Calculated properties

Be2Mn2Al3Ir5Se16 (space group P2/m) | r²SCAN | maximum on-site magnetic moment 4.17 μ_B | saturation magnetization 0.00 T | energy by which FM order is favored over the best competing order -24 meV per magnetic atom
MgAl2SnAs4 (space group I-4) | r²SCAN+rVV10 | G-modulus 34 GPa | Young's modulus 86 GPa
Al₃Tc₃Hf₂Sc₄ (space group P3̄m1) | the RPA on the rivals' mixture (on r²SCAN's orbitals) | RPA energy relative to competing phases 61 meV atom⁻¹
Al₃CuDy (space group I4mm) | r²SCAN | line resistivity at 8 nm linewidth and 300 K (square cross-section, r2SCAN) 34.7 μΩ cm
(100) Pd₆TeS₈ surface (space group Fm3̄m) | r²SCAN+rVV10 | surface energy γ 0.71 J/m2
SnGeTe₂ (space group R3m) | r²SCAN's bands fitted to HSE06's (with spin-orbit coupling) | SOC-included HSE06 gap of the input bands 0.51 eV
(103) Al₃ZnPd₄ surface (space group P4/mmm) | r²SCAN | electron work function 4.64 eV
AlSbO₄ (space group P2₁/c) | HSE | calculated bandgap 3.81 eV
BeS₃ (space group I4̄3m) | HSE | net magnetic moment μ 0.00 μB per atom
V₄Ta₂O₉ (space group P321) | r²SCAN+U | maximum on-site magnetic moment 2.13 μ_B | saturation magnetization 0.00 T | energy by which FM order is favored over the best competing order -185 meV per magnetic atom
ZrS2 (space group P-3m1) | HSE06+D3 | calculated bandgap 1.38 eV; vs measured: band gap = 1.68 eV (1T)
(100) ScY₃Si₄O₁₄ surface (space group P2) | r²SCAN | surface energy γ 1.80 J/m2
NH₄Ga₄F₁₂ (space group P3m1), wavelength: 633, thickness: 10 | r²SCAN | variation of reflectance R with polarisation at 633 nm 28 points | spectrally averaged (400–700 nm) volume-normalised absorption of a small nanosphere in water 2.0 μm² per μm³ | spectrally averaged (700–1350 nm) volume-normalised absorption of a small nanosphere in water 43.3 μm² per μm³ | average interband ε2 from 800 to 2500 nm 4.2
CaGe₃Si₄ (space group P3̄m1), gap: own, wavelength: 365, period: 100, width: 30, height: 150 | Meep, on r²SCAN | WGP ER (λ = 365 nm) 53.7 dB | 365 nm transmittance as a wire-grid polarizer 55 %
W₂ZrN₄ (space group Pnnm) | r²SCAN | bulk modulus K 274 GPa
MgCa₃B₈O₁₆ (space group P2₁) | HSE | calculated smallest direct gap 7.82 eV
K₃SbS₃ (space group P2₁3) | r²SCAN+rVV10 | mean atomic volume 29.5 Å^3/atom
NiO₂ (space group R3̄m), gap: G0W0, wavelength: 365, period: 100, width: 30, height: 150 | r²SCAN+U with the gap of G0W0@r²SCAN, with independent particles | optical constant n of the film at a wavelength of 365 nm 3.90 | extinction coefficient κ of the film at a wavelength of 365 nm 2.30
SrSb₂Te₂Se₈ (space group C222₁), non-spin-polarized | r²SCAN | formation energy per atom -0.42 eV/atom
AlCo₃O₆ (space group R3), temperature: 300, mass of: Co, mass: 27.0 | Boltzmann equation in the hybrid HSE06, with Co's mass set to 27 | average lattice thermal conductivity at 300 K from the Boltzmann transport equation (HSE06, mass of one element changed) 77.91 W m-1 K-1 | κL along the highest-κL direction with one element's mass modified (BTE, HSE06, 300 K) 85.59 W m-1 K-1 | smallest eigenvalue of κ_lat (HSE06, phonon BTE, T = 300 K, one element's mass altered) 74.07 W m-1 K-1 | lattice thermal conductivity anisotropy ratio κ_max/κ_min at 300 K (BTE, HSE06, one element's mass changed) 1.16 | average κL without isotope scattering at 300 K (HSE06 BTE, one element's mass modified) 78.11 W m-1 K-1 | phonon ⟨Γ/ω⟩ at 300 K (HSE06, BTE, modified mass for one element) 0.25 %
PS₂ (space group P3̄m1) | r²SCAN+rVV10 | mass per unit volume 2.91 g/cc | E_hull (compound itself excluded from the hull) 178 meV atom⁻¹ | E_coh per atom 3.26 eV/atom | DOS at EF 0.35 per eV per atom
(101) BaLi₂GeSe₄ surface (space group I4̄2m) | r²SCAN+rVV10 | surface energy γ 0.63 J/m2
Sn₂Ca₆Sr₃GeS₁₂ (space group Pmm2) | r²SCAN+rVV10 | mean atomic volume 24.1 Å^3/atom
Al₃GaN₄ (space group P4̄3m) | r²SCAN | mean atomic volume 10.7 Å^3/atom